DFT results

gallium arsenide (GaAs), V(As)–N(As) center, charge state +1, C1 symmetry | r2SCAN meta-GGA (remark: the cell may be too small) | smallest bond length r(N–Ga) at the defect centre (64-site cell, one-point Brillouin-zone sampling): 1.969 Å | net integrated spin magnetization: 0 μ_B